Simulation summary

hexagonal Ir3Co(11-20) surface (P-6m2) (film thickness 8.1 Å) was studied in r²SCAN (remark: doubtful), where its surface formation energy equals 2.95 J/m^2.
The neutral Li_{i} defect in monoclinic sodium yttrium oxide (NaYO2) (C2/c) (32-site supercell, all Δμ = 0 relative to the elemental phases) was studied in r²SCAN, where its formation energy equals 2.75 eV.
tetragonal Mg3La4Ag (P4/mmm) was studied in HISS, where its near-Fermi-level density of states (DOS, window half-width ≈ 0.4 eV) equals 0.790 states/eV per atom.
The Fe_{Ni} defect in monoclinic NbNi2Al5 (C2/m) (1 in every 8 substituted) was studied in optB86b-vdW, where its near-Fermi-level density of states (DOS, window half-width ≈ 0.4 eV) equals 0.315 states/eV per atom.
Within LDA, monoclinic Ag2MnCr2S6(010) surface (C2/m) (film thickness 10.2 Å) is found to have an electron affinity of 4.97 eV.
Within HISS, the neutral V_{C} defect in monoclinic Sn2Si5C (Pm) (32-atom supercell) is found to have a near-Fermi-level density of states (DOS, window half-width ≈ 0.4 eV) of 0.129 states/eV per atom.
The neutral V_{Ge} defect (next to 1 Ge and 4 Ru) in tetragonal Ca2Ru3CoGe4 (P-4m2) (30-site supercell, all Δμ = 0 relative to the elemental phases) was studied in r²SCAN, where its formation energy equals 3.40 eV.
Within r2SCAN+rVV10, the (100) surface of ZrNi2Si2 (I4/mmm) (11.2 Å film) is found to have a near-Fermi-level density of states (DOS, window half-width ≈ 0.2 eV) of 0.704 states/eV per atom.
orthorhombic Sc3SeS2(001) surface (Immm) (film thickness 22.2 Å) was studied in r²SCAN, where its near-Fermi-level density of states (DOS, window half-width ≈ 0.2 eV) equals 0.618 states/eV per atom.
Within HSE06, scheelite-type rubidium perrhenate is found to have a theoretical Eg^dir of 6.000 eV.
The neutral Si_{Ti} defect (11-fold site) in orthorhombic Ti5Ge2Si (Fmmm) (32-atom supercell) was studied in r²SCAN, where its near-Fermi-level density of states (DOS, window half-width ≈ 0.4 eV) equals 0.903 states/eV per atom.
Within SOGGA, a thin film exposing the (10-10) face of KCoCl3 (film thickness ~12 Å, plane indexed on the ordered lattice) is found to have a near-Fermi-level density of states (DOS, window half-width ≈ 0.2 eV) of 0.845 states/eV per atom, a DOS spin polarization near EF of -94.94 % and a max. atomic spin moment ms of 2.430 μB.